silicon carbide (#216), Sc_Si at the Si core of the 90° Shockley partial dislocation, Burgers vector 1/6⟨112⟩, line along ⟨110⟩, glide plane (111), core structure: glide set, with the double-period reconstruction, one defect per 12.3 Å of line | DFT (r2SCAN) | d_min(Sc–X) in bulk, X = any neighboring atom, charge state -1 2.10 Å | Löwdin atomic charge on Sc in the bulk (q = -1) 1.04 e